Compound & Case & Theory & Remark & Result \\
\hline
a-SiO$_{2}$ with a surface OH coverage of 4.1 per nm² & tricarbonyl(cycloheptatriene)molybdenum adsorbed on a full inhibitor layer of (dimethylamino)trimethylsilane (bound by SiMe3(NMe2) + H* → SiC3H9* + C2H7N; 2.8 per nm²), less one molecule per cell,, 1.45 nm² cell, gas at 10 Pa & transition-state theory on HSE06-D3(BJ)//r²SCAN+rVV10 & not checked against measurements; one patch of a glass that a learned potential made; the slab has a lower form; with estimated vibrations & log10 of the equilibrium fractional coverage by the intact molecule, ignoring reactions (250 °C) -6.9 \\
the aqueous equilibrium [In(H2O)6]³⁺ + I⁻ ⇌ [InI(H2O)5]²⁺ + H2O & - & LC-ωPBE-D3(BJ)/SMD//B3LYP-D4 with no outer waters & the same calculation in ωB97M-V/SMD missed its lab check; the method's mean absolute error on like measurements is 8.8 log units & log10 of the binding constant at 25 °C 8.7 \\
third transition state in the aqueous cleavage of the Si-O bond of SiF3-OSiH3 (a cluster model of SiO2) by water (helped by H3PO4) & 3 further explicit waters, etchant at 1 mol/L, associative path; at this point: H transfer & B3LYP-D4/C-PCM & - & Si-O distance (bond to the leaving group) 1.824 Å; magnitude of the imaginary frequency 562 cm-1 \\
Nb5/Ru(0001) & lowest form found, unreacted with the surface & RPBE & the same calculation in r2SCAN+rVV10 missed its lab check & binding energy per atom against isolated adatoms (positive if bound) -0.15 eV; energy to detach one atom as an isolated adatom -0.20 eV; energy per atom relative to the bulk metal 0.14 eV; binding energy per atom against free atoms (positive if bound) 6.24 eV; energy to split into adsorbed clusters of 3 and 2 atoms -0.37 eV \\